Within DFT (PBEsol), GaAu2Sb (R-3m) is found to have a Debye characteristic temperature from elastic data of 159.1 K. Within DFT (PBEsol), Li2AgAsS4 (I-42m) is found to have a Debye characteristic temperature from elastic data of 249.5 K.